{"formula": "Cd₂TeSe", "sg": "P-4m2", "xc": "r2SCAN and r2SCAN+rVV10", "largest Pockels coefficient [pm/V]": 5.28, "largest n3r [pm/V]": 100, "largest n3r over the permittivity along the field [pm/V]": 9.65}
{"formula": "La₂O₂(O₂)", "sg": "Amm2", "xc": "DFT-r2SCAN", "largest Pockels coefficient [pm/V]": 2.96, "largest n3r [pm/V]": 26.4, "largest n3r over the permittivity along the field [pm/V]": 1.93}